When S-covered Rh(100) at a coverage of 3.5 S atoms/nm², starting from the clean surface (1.15 nm² surface cell) is calculated with r2SCAN+rVV10 (remark: from a provisional projection; its electronic state is in doubt), the mean ICOHP of the intact back bonds to Rh before the modification (surface Rh bonded to 1 S of the added atoms) is -1.33 eV and the mean ICOHP of the intact back bonds to Rh after the modification (surface Rh bonded to 1 S of the added atoms) is -1.22 eV.